DFT results

| Compound | System | Method | Remark | Monolayer formation energy per molecule from the uncoated substrate and the vapor (negative values favorable) [eV] | Surface work function prior to functionalisation [eV] |
|---|---|---|---|---|---|
| clean Cu(111) single-crystal surface | ordered monolayer of the carboxylic acid C13H10O2 (R-COOH → RCOO* + ½ H2, R = biphenyl-4-yl), packing density 3.64 molecules/nm², 1 per supercell | r2SCAN+rVV10 on rev-vdW-DF2 geometries | not checked against measurements | -1.44 | 4.95 |